Computed values

the gas-phase dissociative ionization e⁻ + Te(SiH3) → Te + SiH3⁺ + 2 e⁻ was studied in ωB97M-V//ωB97X-D3(BJ) (remark: not checked against measurements), where its 0 K thermochemical threshold energy equals 10.66 eV.